Computed values

[DFT (r2SCAN)] Bi2Ca2O7 (space group Fd-3m, No. 227), partner: SrTiO3(001), face: (1 0 0): r²SCAN work of adhesion W_ad with SrTiO3(001) = 1.43 J m-2
[DFT (r2SCAN)] STl (space group Fm-3m, No. 225), partner: SrTiO3(001), face: (1 0 0): r²SCAN work of adhesion W_ad with SrTiO3(001) = 0.78 J m-2